Computed values

[vdW-DF3-opt1] hexagonal HfInIr [P-62m], (10-10) surface plane, 8.8 Å thick film: electronic DOS in a window of about ±0.2 eV centered on the Fermi energy = 0.641 states/eV per atom
[r2SCAN+SOC] tetragonal PtTa [P4/mmm]: enthalpy of formation = -0.7 eV per atom
[rSCAN] Sb2OS2 [Cmc21], (100) surface, 7.7 Å film (remark: doubtful: the cells may differ in a second way, such as a distortion that only some of them made, so their differences needn't come from the stated change): ionisation energy = 5.5 eV
[r2SCAN+SOC] tetragonal Pt2RuSc3 [P4/mmm], (110) surface plane, 9.3 Å thick film: surface energy σ = 1.7 J m⁻²
[optB88-vdW] Nb2VC2 [C2/m], (001) surface, 22.1 Å film: electronic DOS in a window of about ±0.2 eV centered on the Fermi energy = 0.564 states/eV per atom
[SevenNet-0+D3(BJ) (machine-learned potential)] rhombohedral AsIn6NP4 [R3], neutral As antisite on the In site (AsIn) (site 1 of 4), vs. pure elements, 24 atoms/cell: formation energy E_f = 0.6 eV
[DFT (r2SCAN)] Co2NiAl4 [R3m], (11-20) surface, 5.4 Å film: total magnetic moment per atom = 0.4 μ_B/atom
[DFT (r2SCAN)] tetragonal IrSn4 [P4/nbm], (100) surface plane, 12.7 Å thick film (remark: doubtful): electronic DOS in a window of about ±0.2 eV centered on the Fermi energy = 0.480 states/eV per atom
[DFT (r2SCAN)] Ba5Sr2, (11-20)-oriented film, ~10 Å thick ({110} of the parent cubic lattice), outermost Ba replaced by K: workfunction = 2.3 eV
[DFT-PBEsol] Hg2Zn3S4Se [Cm], Sb substituting for S (site 3 of 4), 1 in 20: ΔE_sub = 2.3 eV
[mBEEF] trigonal AgCu2 [P3112], (11-20) surface plane, 8.4 Å thick film: electronic DOS in a window of about ±0.2 eV centered on the Fermi energy = 0.263 states/eV per atom
[BEEF-vdW] orthorhombic InLa2 [Pnma], (010) surface plane, 11.1 Å thick film (remark: doubtful: it includes the strain energy of another functional's geometry): surface energy σ = 0.8 J m⁻²